DFT results

- Ti2TaRuAl4 in Pmm2, molybdenum atom occupying a tantalum lattice site, 1 in 4: HSE06 average DOS within approximately ±0.4 eV of the Fermi level 0.467 states/eV per atom
- Ta2VFe in P4/mmm, platinum atom occupying an iron lattice site, 1 in 8: PBEsol average DOS within approximately ±0.4 eV of the Fermi level 0.812 states/eV per atom, spin polarization near the Fermi level 8.37 %, largest single-site spin moment (m_max) 0.620 Bohr magnetons